First-principles data

1. tetragonal La2Te3 (space group I-42d): r²SCAN+rVV10 ρ 6.50 g/cm³, atomization energy per atom 5.07 eV atom⁻¹ [experiment: La2Te3 (I-43d): cohesive energy = 4.76 eV per atom (heats of formation); La2Te3 (Th3P4-defect structure, I-43d): density = 6.6 g/cm³]
2. Ti2WO7 (space group P2/c): r²SCAN+rVV10 net spin moment 0.00 μB per atom
3. tetragonal CaBr2F8 (space group I422): r²SCAN+rVV10 volume per atom 15.2 A^3/atom
4. cubic BiPt6O8 (space group Pm-3): DFT (r2SCAN) compression modulus 203 GPa
5. monoclinic YAgTa2Te6 (space group P21/m): r²SCAN+rVV10 formation enthalpy -0.53 eV atom⁻¹
6. BiB4N4 (space group P21/c): vdW-DF3-opt2 ρ 4.71 g/cm³, energy above the convex hull of competing phases 27 meV/atom
7. orthorhombic Cu9Ta16O48 (space group Fmmm): DFT (r2SCAN) compression modulus 202 GPa
8. tetragonal Ti6CrFe5N2 (space group P4mm): DFT (r2SCAN) (remark: the magnetic order is undecided) highest magnetic moment on any atom 2.77 μ_B, saturation magnetic polarisation Js 0.00 T, absolute value of the spin polarization at EF 0.00 %
9. hexagonal Y3S5 (space group P63/mmc): r²SCAN+rVV10 calculated band gap 0.00 eV
10. Lu2In3P5 (space group R3m): r²SCAN+rVV10 ρ 5.92 g/cm³, energy above the convex hull of competing phases 163 meV/atom, atomization energy per atom 4.26 eV atom⁻¹, DOS at the Fermi level 0.05 per eV per atom
11. orthorhombic Mg3Ni2Mn3O8(011) surface (space group C222): r²SCAN+U E_surf 0.94 J/m2
12. monoclinic IrO(AsO4) (space group C2/c): r²SCAN+rVV10 volume per atom 12.5 A^3/atom